Computed values

When orthorhombic Zr3BP (Cmcm) is calculated with DFT (r2SCAN), the colour CIELAB (L*) is 75, the colour CIELAB (a*) is 1, the colour CIELAB (b*) is 4 and the colour CIELAB (C*) is 4.
When trigonal TbAl3Cl12 (P3112) is calculated with hybrid DFT (HSE06) (remark: 4f levels left out), the theoretical band gap is 5.7 eV.
When monoclinic K2PuZrTe4 (P2/m) is calculated with r²SCAN+rVV10, the volume is 34 Å³ per atom.
When monoclinic Cs2WBrF6 (C2/m) is calculated with r²SCAN+U shifted to the HSE06 gap, the refractive index at long wavelengths is 1.61, the electronic permittivity is 2.61, the refractive index at 589 nm is 1.68, the birefringence at long wavelengths is 0.029, the birefringence at 589 nm is 0.043 and the onset of direct absorption at 1 per μm is 2.26 eV.
When monoclinic Ba8Sr2Mg (C2/m) is calculated with DFT (r2SCAN), the nearest neighbours (Ba–Mg) is 3.75 Å, the nearest neighbours (Ba–Ba) is 4.04 Å and the nearest neighbours (Ba–Sr) is 4.17 Å.
When monoclinic Cs6Fe2O5 (C2/m) is calculated with r²SCAN+U+rVV10, the elastic constant (C44) is 9.0 GPa, the elastic constant (C55) is 16.3 GPa, the elastic constant (C66) is 13.5 GPa, the elastic constant (C15) is 11.9 GPa, the elastic constant (C25) is 0.7 GPa and the elastic constant (C35) is 3.8 GPa.
We ran hybrid DFT (HSE06) on tetragonal RbZn4As2P (P4/mmm) and found that its theoretical band gap is 0.6 eV.
We ran DFT (r2SCAN) on tetragonal CaPtCuGa2 (I-4m2) and found that its electrons per atom (filled shells, Ga 4p) is 2.6 and its band centre from the Fermi level (filled shells, Ga 4p) is -3.00 eV.